Calculated properties

| crystal | space group | system | theory | remark | result |
|---|---|---|---|---|---|
| Si₂TiV | Pmmm | - | PET-MAD-S 1.6 (machine-learned potential) | - | lowest q = 0 optical phonon frequency ν_opt (minus sign if imaginary) 87.23 1/cm |
| B₂LaO₆Sc | R3̄ | +1.5% uniaxial strain along [11-20] | PBEsol | doubtful | hole conductivity effective mass (directional harmonic mean) 1.764 m_0 |
| CNRuV | P3m1 | - | PBE+SOC | - | average DOS within approximately ±0.2 eV of the Fermi level 0.527 states/eV per atom |
| AsGa₂In₂N₃ | P3m1 | at 3 GPa | PBE+D3(BJ) | doubtful: the k-mesh, or the interpolation on it, may be too coarse | average DOS within approximately ±0.2 eV of the Fermi level 0.220 states/eV per atom |